Within PBEsol, Cd<sub>3</sub>HgTe<sub>4</sub> in P-43m is found to have a volume of 34.2 Å³/atom.
Within PBE+D3(BJ), In<sub>4</sub>SbAs<sub>3</sub> in P-43m is found to have a volume of 30.3 Å³/atom.
ZrTi3N4 in C2/m was studied in PBE, where its volume equals 10.3 Å³/atom.
InGaTe<sub>2</sub> in R-3m was studied in r2SCAN, where its volume equals 27.7 Å³/atom.